Calculated properties

Task: estimate the rev-vdW-DF2 result for Al(CH3)2(ads) on (Al,Ir)-terminated IrAl(110) with CH2CHCH2(ads) already present at 2.9 nm⁻² (slab area 1.02 × 10⁻¹⁴ cm² per cell).
Answer: shortest bond from adsorbate Al to surface Ir 2.62 Å, shortest bond from adsorbate Al to surface Al 2.99 Å, Al-C bond length within the adsorbate 2.00 Å and longest C-H bond length within the adsorbate 1.11 Å